DFT results

With DFT-r2SCAN, we obtain for FePt8 [I4/mmm] a lowest plasma frequency of any direction of 6.19 eV, a highest plasma frequency of any direction of 6.59 eV, a plasma frequency along a of 6.19 eV, a plasma frequency along b of 6.19 eV, a plasma frequency along c of 6.59 eV and a root-mean-square Fermi velocity of 5.26 10⁵ m/s.
With DFT-r2SCAN, we obtain for Li5NbO5 [P-1] a density of 3.20 g/cm³ and a cohesive energy of 5.02 eV/atom.
With DFT-r2SCAN, we obtain for CuSn2As3 [Cc] a formation energy of -0.10 eV/atom.
With DFT-r2SCAN, we obtain for Sc3ZrN4 [Pm-3m] a density of 5.09 g/cm³, an energy above competing phases of -5 meV/atom, a cohesive energy of 6.78 eV/atom and a states at Fermi level of 0.13 per eV per atom.
Calculations on Ba3CeTe7 [Imm2] with phonons at Γ and the response to a field (r2SCAN+rVV10) yield a static permittivity, as AMSET was given it of 17.2 and a polar phonon's effective energy of 15 meV.
With DFT-r2SCAN, we obtain for Mg3NiO4 [Pm-3m] (remark: without scattering by spins) a lattice thermal conductivity along a at 300 K by the Boltzmann equation in r2SCAN of 39.25 W/(m K), a lattice thermal conductivity along b at 300 K by the Boltzmann equation in r2SCAN of 39.25 W/(m K), a lattice thermal conductivity along c at 300 K by the Boltzmann equation in r2SCAN of 39.25 W/(m K), a mean lattice thermal conductivity with one isotope of each element at 300 K by the Boltzmann equation in r2SCAN of 41.55 W/(m K) and a lattice thermal conductivity in its best direction at 300 K by the Boltzmann equation in r2SCAN of 39.25 W/(m K).
With DFT-r2SCAN, we obtain for LaHg2Bi [P4/mmm] a density of 10.92 g/cm³, an energy above competing phases of 51 meV/atom and a states at Fermi level of 0.37 per eV per atom.
With a fit to the RPA's screening (on r2SCAN's bands), we obtain for Mg2HgZnSe4 [I-42m] an inverse range of the screening of 1.16 Å⁻¹.
Calculations on InAsTe3 [Cm] (spin-unpolarized) with r2SCAN+rVV10 yield a density of 6.22 g/cm³ and a cohesive energy of 2.80 eV/atom.
Calculations on Ag2CdSiTeSe3 [Pc] (temperature: 300) with Boltzmann equation in the hybrid HSE06 yield a mean width of the phonons, as a share of their frequency, in HSE06 at 300 K of 10.2 %.
Calculations on SiSe [Pnma] with DFT-HSE06 yield a computed band gap of 0.00 eV.
Calculations on Y3CuAl3Si2 [P-62m] with phonons alone in r2SCAN, at 300 K yield a mean free path of electrons at 300 K in r2SCAN, with any correction for spin-orbit coupling of 6.3 nm and a phonon-limited resistivity at 300 K of 36.05 μΩ cm.